First-principles data

According to r²SCAN, RhSn on c-BN(110) has an interfacial energy σ of 3.70 J m-2. At the r²SCAN level, LaIr2 on GaAs(001) shows an interfacial energy σ of 0.16 J m-2. According to r²SCAN, the FeB₄/AlN(101̄0) interface has an interfacial energy σ of 2.16 J m-2. According to r²SCAN, the TaPd₂/InP(110) interface has an interfacial energy σ of 0.57 J m-2. At the r²SCAN level, the IrSn₂/3C-SiC(100) interface shows an interfacial energy σ of 1.56 J m-2. At the r²SCAN level, the Pt₂Ge/InGaAs₂(110) interface shows an interfacial energy σ of 0.39 J m-2. According to r²SCAN, the Pd₃Sn/Si(100) interface has an interfacial energy σ of -0.01 J m-2. According to r²SCAN, the Ti₅Si₃/Si(100) interface, with interfacial Hf has an interfacial energy σ of 0.61 J m-2. At the r²SCAN level, the MgCu₂/ZnO(0001) interface shows an interfacial energy σ of -2.58 J m-2. According to r²SCAN, Ta2B on 3C-SiC(001) has an interfacial energy σ of 2.36 J m-2. According to r²SCAN, TaMoN on diamond(111) has an interfacial energy σ of 1.42 J m-2. According to r²SCAN, the Ca₅Si₃/Si(111) interface has an interfacial energy σ of 0.46 J m-2. According to r²SCAN, the Zr₂Rh/ZnO(0001̄) interface has an interfacial energy σ of -5.88 J m-2. At the r²SCAN level, TaIr on 3C-SiC(110) shows an interfacial energy σ of 1.92 J m-2. At the r²SCAN level, the ScSb/InGaAs₂(110) interface shows an interfacial energy σ of 0.21 J m-2. According to r²SCAN, the K/ZnSe(001) interface has an interfacial energy σ of -1.86 J m-2. At the r²SCAN level, the LaRh₂/3C-SiC(110) interface shows an interfacial energy σ of 1.39 J m-2. According to r²SCAN, the LaZn/BP(001) interface has an interfacial energy σ of -0.66 J m-2. According to r²SCAN, the Hf₅Si₃/Si(110) interface, with interfacial Ge has an interfacial energy σ of 1.01 J m-2. At the r²SCAN level, the Ho/InGaP₂(001) interface shows an interfacial energy σ of -3.76 J m-2. According to r²SCAN, the TiAl₂/GaN(0001̄) interface has an interfacial energy σ of -0.40 J m-2. At the r²SCAN level, the Pb/AlGaN₂(0001̄) interface shows an interfacial energy σ of 1.40 J m-2. According to r²SCAN, the NbO/In₂AsP(110) interface has an interfacial energy σ of -0.40 J m-2. According to r²SCAN, Sb on BeTe(110) has an interfacial energy σ of 0.72 J m-2.